TiCr$_2$AlN$_4$ (No. 166) by r2SCAN -> average volume per atom 9 Å^3/atom
TcCuN$_2$ (No. 187) by r2SCAN -> E$_{form}$ -0.1 eV per atom